When AgZn2GaO4 (space group Aem2, #39) is calculated with SevenNet-0 (machine-learned potential), the mean atomic volume is 13.3 Å³/atom. When Nb3MnFe2 (space group P4/mmm, #123) is calculated with AM05 (remark: doubtful), the density of states within about 0.2 eV of the Fermi energy is 0.736 states/eV per atom and the largest local spin magnetic moment μ_spin is 1.079 μB.